{"formula": "Pd₁₅Cu₄Ag", "sg": "P4/mmm, no. 123", "xc": "r2SCAN", "Bader partial charge averaged over Pd sites [e]": -0.09, "Bader partial charge averaged over Cu sites [e]": 0.31, "Bader partial charge averaged over Ag sites [e]": 0.16}
{"formula": "Sb2PoSe2", "sg": "R3m", "xc": "HSE06", "calculated direct gap Eg^dir [eV]": 0.66, "calculated band-gap energy (incl. SOC) [eV]": 0.00}
{"formula": "InNb₄S₈", "sg": "P6₃/mmc, no. 194", "xc": "r2SCAN", "5s-projected local density of states at the Fermi level per eV per indium atom": 0.15, "5p-projected local density of states at the Fermi level per eV per indium atom": 0.035, "4d-projected local density of states at the Fermi level per eV per niobium atom": 0.73, "3p-projected local density of states at the Fermi level per eV per sulfur atom": 0.083}
{"formula": "Hf₂MoPd", "sg": "P4/mmm, no. 123", "xc": "r2SCAN", "ΔHf [eV/atom]": -0.45}